Simulation summary

At the DFT-HSE06 level, a neutral Mn vacancy defect in Y-Mn-Al compound YMn₂Al₅ (I4/mmm) (32-atom simulation cell, with respect to the elemental phases) (remark: doubtful: it includes the strain energy of another functional's geometry) shows an E_form of 1.12 eV.

At the DFT-r2SCAN level, Ru on the Cu site in stannite ZnCu₂GeS₄ (I4̄2m) (site fraction 1/8) shows a total spin magnetic moment of the cell of 3 μ_B and a maximum site-projected spin moment of 1.783 μ_B.

At the DFT-PBEsol level, the (110) surface of ordered Sn₀.₂Ge₀.₄Si₀.₄ (C2/m) (8.0 Å slab, dangling bonds saturated with H) shows a surface formation energy with respect to the bulk and H₂ molecules of 0.352 J m-2.

At the DFT (LDA) level, In9GaSnPb (Pmm2) (remark: doubtful: it includes the strain energy of another functional's geometry) shows a ΔEf of 0.01 eV/atom.

According to HSEsol, the (100) surface of Zr2Ni2Sn (P42/mnm) (10.5 Å film) has a calculated electronic band gap of 0.00 eV.

According to DFT-PBEsol, Sc10Sb3As5Se2 (Pm) has a ΔEf of -1.34 eV/atom.

At the r2SCAN+SOC level, a neutral C vacancy defect (next to 4 Nb and 2 Ta) in HfTaNbC₃ (hafnium tantalum niobium carbide) (P4mm) (simulation box of 48 atoms) shows a D(E) averaged from about 0.4 eV below to about 0.4 eV above EF of 0.280 states/eV per atom.

At the HISS+SOC level, the (101) surface of Cs₂PoCl₂Br₄ (I4/mmm) (12.5 Å thick film) shows a calculated direct gap Eg,dir of 2.998 eV.